PBEsol run on RaPdBr6 (R-3m, no. 166) finished: arithmetic mean of the Voigt and Reuss shear moduli = 9.87 GPa, Hill Young's modulus E_H = 25.75 GPa, elastic stiffness coefficient c11 = 26.50 GPa, elastic stiffness coefficient c12 = 14.13 GPa, elastic stiffness coefficient c13 = 18.84 GPa, elastic stiffness coefficient c33 = 56.95 GPa
MACE-MPA-0 (machine-learned potential) run on Cu3NCl2I (Pm, no. 6) finished: arithmetic mean of the Voigt and Reuss shear moduli = 6.92 GPa, Hill Young's modulus E_H = 18.61 GPa, Hill-averaged Poisson ratio = 0.345, polycrystalline P-wave velocity = 2.575 km s⁻¹, polycrystalline transverse sound velocity = 1.254 km s⁻¹, elastic Debye temperature θ_D = 150.4 K
PET-OMat-S (machine-learned potential) run on SrPd2P2 (P4/mmm) finished: arithmetic mean of the Voigt and Reuss shear moduli = 40.80 GPa, Hill Young's modulus E_H = 106.5 GPa, elastic stiffness coefficient c11 = 147.3 GPa, elastic stiffness coefficient c12 = 57.28 GPa, elastic stiffness coefficient c13 = 55.91 GPa, elastic stiffness coefficient c33 = 193.1 GPa
PBEsol run on BaCaW2O8 (I-4, no. 82) finished: arithmetic mean of the Voigt and Reuss shear moduli = 26.25 GPa, Hill Young's modulus E_H = 69.99 GPa, highest zone-center phonon frequency of the computed cell = 916.7 1/cm, ΔE_mix vs. I41/a BaWO4 and I41/a CaWO4 = 31.59 meV per atom, Hill-averaged Poisson ratio = 0.333, polycrystalline P-wave velocity = 4.066 km s⁻¹
PBEsol run on Ba2SrSO6 (Fm-3m, no. 225) finished: arithmetic mean of the Voigt and Reuss shear moduli = 64.40 GPa, Hill Young's modulus E_H = 165.1 GPa, Hill-averaged Poisson ratio = 0.282, polycrystalline P-wave velocity = 5.922 km s⁻¹, polycrystalline transverse sound velocity = 3.263 km s⁻¹
MACE-MPA-0 (machine-learned potential) run on VAl2F4 (I4/mmm, no. 139) finished: arithmetic mean of the Voigt and Reuss shear moduli = 26.17 GPa, Hill Young's modulus E_H = 67.67 GPa, elastic stiffness coefficient c11 = 141.1 GPa, elastic stiffness coefficient c12 = 33.79 GPa, elastic stiffness coefficient c13 = 23.04 GPa, elastic stiffness coefficient c33 = 74.24 GPa
PET-MAD-S 1.6 (machine-learned potential) run on Nb4N3 (R-3m, no. 166) finished: arithmetic mean of the Voigt and Reuss shear moduli = 72.15 GPa, Hill Young's modulus E_H = 191.0 GPa, elastic stiffness coefficient c11 = 267.8 GPa, elastic stiffness coefficient c12 = 78.87 GPa, elastic stiffness coefficient c13 = 209.1 GPa, elastic stiffness coefficient c33 = 317.9 GPa
PET-MAD-S 1.6 (machine-learned potential) run on FrPtCl6 (R-3m) finished: arithmetic mean of the Voigt and Reuss shear moduli = 3.38 GPa, Hill Young's modulus E_H = 9.60 GPa, elastic stiffness coefficient c11 = 27.08 GPa, elastic stiffness coefficient c12 = 16.42 GPa, elastic stiffness coefficient c13 = 13.70 GPa, elastic stiffness coefficient c33 = 37.65 GPa
SevenNet-0 (machine-learned potential) run on Sr2CaAl3 (P4/mmm, no. 123) finished: arithmetic mean of the Voigt and Reuss shear moduli = 8.62 GPa, Hill Young's modulus E_H = 23.48 GPa, elastic stiffness coefficient c11 = 30.06 GPa, elastic stiffness coefficient c12 = 28.04 GPa, elastic stiffness coefficient c13 = 24.51 GPa, elastic stiffness coefficient c33 = 41.73 GPa
PET-OMat-S (machine-learned potential) run on ScPt6In (P4/mmm, no. 123) finished: arithmetic mean of the Voigt and Reuss shear moduli = 63.85 GPa, Hill Young's modulus E_H = 172.1 GPa, elastic stiffness coefficient c11 = 247.6 GPa, elastic stiffness coefficient c12 = 157.4 GPa, elastic stiffness coefficient c13 = 160.7 GPa, elastic stiffness coefficient c33 = 244.4 GPa
PBEsol run on CsTlBr2 (R-3m) finished: arithmetic mean of the Voigt and Reuss shear moduli = 6.43 GPa, Hill Young's modulus E_H = 17.06 GPa, elastic stiffness coefficient c11 = 24.74 GPa, elastic stiffness coefficient c12 = 10.15 GPa, elastic stiffness coefficient c13 = 14.51 GPa
PBEsol run on Cs3F2Cl (P-3m1, no. 164) finished: arithmetic mean of the Voigt and Reuss shear moduli = 8.87 GPa, Hill Young's modulus E_H = 23.30 GPa, elastic stiffness coefficient c11 = 30.35 GPa, elastic stiffness coefficient c12 = 14.37 GPa, elastic stiffness coefficient c13 = 16.84 GPa
PET-OMAD-S (machine-learned potential) run on BeCd2S2Se (I-4m2, no. 119) finished: arithmetic mean of the Voigt and Reuss shear moduli = 18.83 GPa, Hill Young's modulus E_H = 51.55 GPa, elastic stiffness coefficient c11 = 98.17 GPa, elastic stiffness coefficient c12 = 35.46 GPa, elastic stiffness coefficient c13 = 56.80 GPa, elastic stiffness coefficient c33 = 98.56 GPa
PBEsol run on Cu2TlGaSe4 (I-42m, no. 121) finished: arithmetic mean of the Voigt and Reuss shear moduli = 23.02 GPa, Hill Young's modulus E_H = 61.54 GPa, elastic stiffness coefficient c11 = 82.30 GPa, elastic stiffness coefficient c12 = 52.84 GPa, elastic stiffness coefficient c13 = 54.08 GPa, elastic stiffness coefficient c33 = 79.35 GPa
PET-OMAD-S (machine-learned potential) run on Sc3SnO (Pm-3m) finished: arithmetic mean of the Voigt and Reuss shear moduli = 46.76 GPa, Hill Young's modulus E_H = 121.6 GPa, elastic stiffness coefficient c11 = 155.6 GPa, elastic stiffness coefficient c12 = 74.40 GPa, elastic stiffness coefficient c44 = 51.40 GPa, Hill-averaged Poisson ratio = 0.300
MACE-MPA-0 (machine-learned potential) run on HfPdIn (P63/mmc, no. 194) finished: arithmetic mean of the Voigt and Reuss shear moduli = 46.10 GPa, Hill Young's modulus E_H = 123.7 GPa, elastic stiffness coefficient c11 = 224.4 GPa, elastic stiffness coefficient c12 = 131.5 GPa, elastic stiffness coefficient c13 = 77.47 GPa, elastic stiffness coefficient c33 = 176.8 GPa
PET-MAD-S 1.6 (machine-learned potential) run on Sr4SnS5 (R-3m) finished: arithmetic mean of the Voigt and Reuss shear moduli = 33.50 GPa, Hill Young's modulus E_H = 82.66 GPa, elastic stiffness coefficient c11 = 93.37 GPa, elastic stiffness coefficient c12 = 26.40 GPa, elastic stiffness coefficient c13 = 34.99 GPa, elastic stiffness coefficient c33 = 86.17 GPa
PET-OMAD-S (machine-learned potential) run on MgScPtAg (F-43m, no. 216) finished: arithmetic mean of the Voigt and Reuss shear moduli = 36.47 GPa, Hill Young's modulus E_H = 98.23 GPa, elastic stiffness coefficient c11 = 132.2 GPa, elastic stiffness coefficient c12 = 94.18 GPa, elastic stiffness coefficient c44 = 56.32 GPa, Hill-averaged Poisson ratio = 0.347
rVV10 run on WRe2S2Se4 (Cm) finished: arithmetic mean of the Voigt and Reuss shear moduli = 27.57 GPa, Hill Young's modulus E_H = 69.79 GPa, Hill-averaged Poisson ratio = 0.266
PET-MAD-S 1.6 (machine-learned potential) run on BeZnS2 (P-4m2, no. 115) finished: arithmetic mean of the Voigt and Reuss shear moduli = 48.13 GPa, Hill Young's modulus E_H = 121.1 GPa, relative energy vs. the I-42d polymorph = 18.93 meV per atom, Hill-averaged Poisson ratio = 0.258, polycrystalline P-wave velocity = 6.591 km s⁻¹, polycrystalline transverse sound velocity = 3.763 km s⁻¹
PET-OMat-S (machine-learned potential) run on SrMn2Sn2 (I4/mmm, no. 139) (remark: doubtful: the cell is unstable against strain in DFT) finished: arithmetic mean of the Voigt and Reuss shear moduli = 21.64 GPa, Hill Young's modulus E_H = 54.61 GPa, Hill-averaged Poisson ratio = 0.262, polycrystalline P-wave velocity = 3.389 km s⁻¹, polycrystalline transverse sound velocity = 1.925 km s⁻¹, elastic Debye temperature θ_D = 218.7 K
PET-OMAD-S (machine-learned potential) run on Pt3B (P6322) finished: arithmetic mean of the Voigt and Reuss shear moduli = 22.14 GPa, Hill Young's modulus E_H = 64.45 GPa, elastic stiffness coefficient c11 = 275.6 GPa, elastic stiffness coefficient c12 = 256.0 GPa, elastic stiffness coefficient c13 = 217.5 GPa, elastic stiffness coefficient c33 = 255.5 GPa
PET-MAD-S 1.6 (machine-learned potential) run on SrZn3Si (I4mm) finished: arithmetic mean of the Voigt and Reuss shear moduli = 41.41 GPa, Hill Young's modulus E_H = 101.8 GPa, elastic stiffness coefficient c11 = 117.5 GPa, elastic stiffness coefficient c12 = 22.96 GPa, elastic stiffness coefficient c13 = 45.98 GPa, elastic stiffness coefficient c33 = 99.23 GPa
PET-OMAD-S (machine-learned potential) run on Ta2Hf3VC3 (P3m1) finished: arithmetic mean of the Voigt and Reuss shear moduli = 92.37 GPa, Hill Young's modulus E_H = 235.0 GPa, elastic stiffness coefficient c11 = 335.5 GPa, elastic stiffness coefficient c12 = 84.98 GPa, elastic stiffness coefficient c13 = 92.01 GPa, elastic stiffness coefficient c33 = 336.7 GPa